Calculated properties

Formula; Space group; Case; Method; Result
TaGe (tantalum germanide); F-43m; -; r²SCAN; density of states within about 0.4 eV of the Fermi level 0.717 states/eV per atom
Sc2MnPt9 intermetallic; P4/mmm; V_Pt^{0} (site 4 of 4), 24-site supercell; DFT-LDA; "density of states within about 0.4 eV of the Fermi level 0.699 states/eV per atom; spin polarisation near the Fermi level 12.65 %; net spin moment of the cell 7.878 μB; largest spin moment on one atom 3.745 μB"